First-principles data

Formula & Space group & System & Functional & Remark & Result & expt. \\
\hline
beta-SiBr$_{4}$ & - & uniaxial strain ∥ [001]: -1.5% & PET-MAD-S 1.6+D3(BJ) (machine-learned potential) & - & energy relative to the unstrained cell 0.254 meV/atom; uniaxial stress, positive in tension -0.166 GPa & - \\
HfSnO$_{4}$ & #65 & (010) in-plane biaxial strain of -0.8% & GLLB-SC & - & calculated band gap 5.1 eV & - \\
TiLi & #129 & - & DFT (PBE) & doubtful & mean Fermi velocity 2.578 10⁵ m/s & - \\
rock-salt AgCl & #225 & initially in the B1 phase & DFT (PBEsol) & doubtful: it includes the strain energy of another functional's geometry & formation energy -0.4 eV/atom & formation enthalpy -127 kJ/mol (298.15 K) \\
RhRu$_{2}$Ni & #156 & - & PET-OMat-S (machine-learned potential) & without LO-TO splitting & highest zone-center phonon 272 cm-1 & - \\
zinc-blende AlN & - & (111) in-plane biaxial strain of +1% & PW91 & - & electron effective mass 0.38 m_e & - \\
cubic Laves phase YRh$_{2}$ & - & (001) in-plane biaxial strain of -2.25% & DFT (r2SCAN) & doubtful: the k-mesh, or the interpolation on it, may be too coarse & density of states within about 0.2 eV of the Fermi level 0.512 states/eV per atom & - \\
InAl$_{3}$As$_{4}$ & #160 & (0001) in-plane biaxial strain of +0.8% & DFT (PBE) & - & electron effective mass 0.06 m_e & - \\
RuCu$_{2}$Al$_{6}$ & #139 & (001) in-plane biaxial strain of +1.5% & DFT (PBEsol) & - & density of states within about 0.2 eV of the Fermi level 0.415 states/eV per atom; mean in-plane stress, positive in tension 2.360 GPa & - \\
MgZnO2 & R-3m & +0.5% uniaxial strain along [11-20] & MACE-MPA-0 (machine-learned potential) & - & lowest optical phonon at the zone centre (negative if imaginary) 102.8 cm⁻¹ & - \\
CrFeO$_{3}$ & #161 & - & PBEsol+U & - & largest spin moment on one atom 3.890 μB & - \\
Y2GaAlN4 & P3m1 & - & WC & - & calculated smallest direct gap 1.459 eV & - \\
HfSnS$_{4}$ & - & freestanding sheet, uniaxially strained by +3% along a shortest lattice vector & DFT (PBEsol) & - & ionization potential 6.6 eV & - \\
WC-type MoN & P-6m2 & - & LAK & - & density of states within about 0.2 eV of the Fermi level 0.566 states/eV per atom; mean Fermi velocity 6.141 10⁵ m/s & - \\
CaCoOSe & Cmcm & - & DFT (PBEsol) & - & magnetic moment 0.4 μB/atom & - \\
wurtzite InN & - & - & AM05 & - & lowest optical phonon at the zone centre (negative if imaginary) 84.77 cm⁻¹ & - \\
hexagonal MnSb & - & - & DFT (PBE) & - & magnetic moment 1.6 μB/atom & saturation moment per atom 1.75 μB \\
WMoTe$_{4}$ & - & freestanding sheet, strained +1.6% along both in-plane axes & DFT (r2SCAN) & doubtful: the k-points may have missed a band edge, or a crossing of bands & electron affinity 4.1 eV & - \\
zinc-blende GaSb & F-43m & +0.75% uniaxial strain along [110] & DFT-LDA & doubtful: the gap is so narrow that the bands may be crossed or inverted & calculated smallest direct gap 0.081 eV & unstrained GaSb (sphalerite, F-43m): band gap 0.72 eV (at Γ) \\
HgBa$_{2}$Ca$_{2}$Cu$_{3}$O$_{8}$ & #123 & uniaxial strain ∥ [100]: +0.8% & MACE-MPA-0 (machine-learned potential) & - & energy relative to the unstrained cell 0.439 meV/atom; uniaxial stress, positive in tension 1.135 GPa & - \\
TaSiC$_{2}$ & #156 & P3m1 atomic arrangement with 38% mixed pairs & RPBE & doubtful: it includes the strain energy of another functional's geometry & formation energy 0.0 eV/atom & - \\
IrMoO$_{5}$ & #38 & (001) in-plane biaxial strain of +1.2% & DFT (r2SCAN) & - & lattice constant a 3.807 Å; lattice constant b 3.971 Å; lattice constant c 12.32 Å; density 6.562 g/cm³; mean distance to the nearest neighbour 1.900 Å; shortest distance from O to its first shell of neighbours 1.770 Å & - \\
CdCoF4 & Cmmm & - & PBE+U & - & electron effective mass 0.47 m_e & - \\
Y$_{2}$Sc$_{2}$AlIn$_{3}$N$_{8}$ & #3 & uniaxial strain ∥ [001]: +0.75% & DFT (PBE) & - & volume 13 Å³/atom & - \\